Simulation summary

Si-I, substitutional chromium, charge -1, spin 3/2, about C3v symmetry, nucleus: Si with 3 Si at 2.32 to 2.36 Å and 1 Cr at 2.43 Å, 2.43 Å from the atom with the most spin, mean of 3 alike by HSE06 (remark: the isotropic part lacks core polarization) -> principal ²⁹Si hyperfine value (smallest in size) 62.7 MHz, principal ²⁹Si hyperfine value (middle in size) 62.8 MHz, principal ²⁹Si hyperfine value (largest in size) 79.4 MHz